First-principles data

| compound | system | method | remark | result |
|---|---|---|---|---|
| 4-atom Cu cluster on CH3-terminated Si(111), with one CH3 per top-layer Si atom | lowest-energy structure found, unreacted with the surface | HSE06+D3(BJ)//r2SCAN+rVV10 | the same calculation in r2SCAN+rVV10 missed its lab check | binding energy per atom against free atoms (positive if bound) 1.58 eV; energy to split into adsorbed clusters of 2 and 2 atoms 1.33 eV |
| cluster of 3 Sb atoms on freestanding single-layer MoS2 with one S vacancy per 16 top-layer S sites | lowest-energy structure found, unreacted with the surface | rev-vdW-DF2 | the same calculation in r2SCAN+rVV10 missed its lab check; a cluster changed between flat and heaped in this method; the flat form isn't level | binding energy per atom against free atoms (positive if bound) 2.57 eV |